{"compound": "Be₂Co₂Si", "space_group": "I4/mmm", "method": "PBEsol", "cell volume per atom [A^3/atom]": 9.1}
{"compound": "K2ZnV2O7", "space_group": "P42/mnm", "system": "temperature: 300", "method": "Boltzmann equation in PET-MAD, on a structure that the potential relaxed and DFT didn't", "phonon ⟨Γ/ω⟩ at 300 K (MLIP, BTE) [%]": 11.53}
{"compound": "BiO₄ThY₂", "space_group": "P4/mmm", "method": "r2SCAN", "energy width ΔE of the transparent range above the lowest plasmon resonance [eV]": 0.76, "hyperbolic window width ΔE [eV]": 1.66, "metric chroma (C*)": 34, "lightness index L*": 42, "red–green coordinate a*": 33, "CIE b*": -10}
{"compound": "AgAlAs₂Na₂", "space_group": "Ibam", "method": "HSE06", "total magnetic moment per atom [μB per atom]": 0.00}
{"compound": "Ag₂MgSiTe₄", "space_group": "I4̄", "system": "temperature: 600, bands: hse06, carriers: electrons, doping: 19", "method": "strained cells' levels (r²SCAN, without spin-orbit coupling)", "CBM deformation potential E_def [eV]": 3.3}
{"compound": "HgHfV2O8", "space_group": "I-4", "method": "r²SCAN+U", "ρ [g cm⁻³]": 7.49, "decomposition energy ΔEd (compound minus competing phases) [meV per atom]": 43}
{"compound": "lithium metatitanate", "space_group": "Immm", "expt.": "Li2TiO3 (C2/c): formation enthalpy -1670.7 kJ/mol (298.15 K)", "method": "r²SCAN+U", "E_form [eV atom⁻¹]": -2.86}
{"compound": "Co2AlRh3S8", "space_group": "P4332", "method": "r²SCAN+DMFT at 600 K with no U on the anions", "photon energy at which an insulator's DMFT absorption coefficient reaches 5 μm⁻¹ [eV]": 1.2, "solar absorptance αs of the 200 nm insulating film (DMFT) [%]": 77, "optical absorption coefficient α at λ = 633 nm (DMFT) [per μm]": 23.8, "reflectance at a wavelength of 633 nm from dynamical mean-field theory [%]": 39}
{"compound": "Co₄MnY", "space_group": "P6̄m2", "system": "(213̄1) face", "method": "r2SCAN", "γ_surf [J/m^2]": 2.06}
{"compound": "Bi₅Ge₃O₃₀Pd₂Sb₅", "space_group": "C2", "method": "HSE06", "calculated E_gap [eV]": 2.68}
{"compound": "Ce₂Nb₃S₁₂Ta₃", "space_group": "R32", "system": "temperature: 300", "method": "Boltzmann equation in r²SCAN", "average frequency-normalised phonon broadening at 300 K at the r2SCAN level [%]": 0.3, "relative coherence contribution to the lattice thermal conductivity at 300 K (BTE, r2SCAN) [%]": 1.02}
{"compound": "GeO₁₆Si₇", "space_group": "P3₁21", "method": "HSE06", "static dielectric constant": 4.5}